First-principles data

With r2SCAN+rVV10, we obtain for hexagonal SrPtBi in No. 187 an interband imaginary permittivity ε″ at 3 eV of 13 and an interband imaginary permittivity ε″ at 5 eV of 5.0.